DFT results

Calculations on Ca3Pd3Zn2 in Cmcm, #63 with r2SCAN yield a plasma frequency of 3.86 eV, a rms Fermi velocity of 5.79 ×10⁵ m/s, a resistivity times mean free path of 20.9 ×10⁻¹⁶ Ω m², a lowest plasma frequency of 2.93 eV, a highest plasma frequency of 4.51 eV and a resistivity times mean free path along best axis of 17.2 ×10⁻¹⁶ Ω m². With r2SCAN, we obtain for Sr2MnNi3Ge4 in P-4m2, #115 a resistivity times mean free path along worst axis of 44.9 ×10⁻¹⁶ Ω m² and a spin polarisation of current of 23 %. With r2SCAN+rVV10, we obtain for Na3TiCl7 in Cm, #8 an energy above hull of 72 meV/atom, a cohesive energy of 3.56 eV/atom and a density of 2.32 g/cm³. Calculations on Rb5NaF6 in C2/m, #12 with r2SCAN yield a hole mass (along [10−1]) of 3.0 m_e, a hole mass (along [101]) of 15 m_e and a hole mass (along b) of 18 m_e. With r2SCAN+rVV10 shifted to the HSE06 gap, we obtain for PbGa2Br4 in Cmmm, #65 a refractive index at 589 nm (along a) of 2.56, a refractive index at 589 nm (along b) of 2.59 and a refractive index at 589 nm (along c) of 2.62. Calculations on SbP2O7 in Pna2_1, #33 with r2SCAN yield a mean Bader basin volume (Sb) of 13.2 Å³, a mean Bader basin volume (P) of 2.8 Å³ and a mean Bader basin volume (O) of 15.9 Å³. With r2SCAN+rVV10, we obtain for ordered KBr0.75Cl0.25 in Pm-3m, #221 a distance to the next valence band of 0.00 eV. With r2SCAN, we obtain for Li2CaNpF8 in C2 a formation energy of -3.81 eV per atom. Calculations on GaUI4 in C2/m, #12 with r2SCAN+rVV10 yield a volume of 42.1 Å³ per atom. With r2SCAN+rVV10 shifted to the HSE06 gap, we obtain for TiS2Cl2 in C2/m a refractive index at long wavelengths of 2.43, an electronic permittivity of 5.89, a refractive index at 589 nm of 2.66, a birefringence at long wavelengths of 0.157, a birefringence at 589 nm of 0.285 and an onset of direct absorption at 1 per μm of 2.04 eV. Calculations on Co7Ge3 in C2/m with r2SCAN yield a nearest neighbours (Co–Ge) of 2.39 Å and a nearest neighbours (Co–Co) of 2.46 Å. Calculations on ordered Ba0.5Sr0.5ZnOSe in P3m1, #156 with r2SCAN yield an electron effective mass of 0.23 electron masses. With r2SCAN, we obtain for YZn2Sn in P4/mmm a plasma frequency of 5.66 eV, a rms Fermi velocity of 9.51 ×10⁵ m/s, a resistivity times mean free path of 15.0 ×10⁻¹⁶ Ω m², a lowest plasma frequency of 5.65 eV, a highest plasma frequency of 5.67 eV and a resistivity times mean free path along best axis of 14.8 ×10⁻¹⁶ Ω m². Calculations on LaNi4Sn6 in Fmm2, #42 with r2SCAN yield an interband ε2 (0.5 eV) of 100, an interband ε2 (0.75 eV) of 62, an interband ε2 (1 eV) of 35, an interband ε2 (1.25 eV) of 24, an interband ε2 (1.5 eV) of 21 and an interband ε2 (2 eV) of 21. With r2SCAN+rVV10, we obtain for SrGdAuSe3 in Cmcm a magnetic moment of 0.00 μB per atom. Calculations on Sr2NiSbO6 in I4/m, #87 with HSE06 yield a computed least direct gap of 1.98 eV and a computed band gap with spin-orbit coupling of 1.29 eV.